Calculated properties

NaEuS2 [R-3m] by r²SCAN (remark: the magnetic order is undecided) => net moment 1.50 μB per atom
Li₅CrMn₃As₄ [#8] by r²SCAN => volume 16.9 Å³ per atom
Li₆NpO₆ [#166] by r²SCAN => density 4.24 g/cm³, energy above competing phases -17 meV/atom, cohesive energy 4.87 eV/atom
MnS₂ [#166] by r²SCAN (remark: the magnetic order is undecided) => net moment 1.00 μB per atom
EuAsO4 [I41/amd] by PBEsol => energy to lift an f electron into the empty bands, in the Hubbard-I limit 8.9 eV
CsNaMn2As2 [P4/nmm] by r2SCAN+rVV10 => density 4.66 g/cm³, energy above competing phases 47 meV/atom, cohesive energy 3.12 eV/atom
Li₂CaRu₃P₃ [#129] by the learned potential PET-MAD, at its own relaxed structure and not DFT's => volume, as a learned potential alone relaxes it 16.65 Å³ per atom, formation energy, as a learned potential alone relaxes it -0.855 eV per atom, energy above rivals, as a learned potential alone relaxes it 15 meV per atom
Tl₂FeGaO₄ [#82] by r2SCAN+rVV10 => volume 16.0 Å³ per atom
Bi₂ONI [#66] by r2SCAN+D4 => net moment 0.00 μB per atom
SrMgNiH₄ [#198] by DD-r2SCANH with spin-orbit coupling => calculated band gap 3.13 eV
GdCrIr₄ [#65] by r²SCAN => energy of formation -0.33 eV per atom
LuZrCo₂Si₆ [#38] by r²SCAN => net moment 0.00 μB per atom
Li₂ICl [#156] by r²SCAN => bulk modulus 19 GPa
EuYBrF₄ [#139] by r²SCAN (remark: the magnetic order is undecided) => largest atomic moment 6.77 μB, magnetisation 0.63 T, lead of parallel spins over the best other order 0.0 meV per magnetic atom
Li2Ca [Fddd] by r²SCAN => net moment 0.00 μB per atom
MgMn₃Ni₃Ir [#166] by r²SCAN => calculated band gap 0.00 eV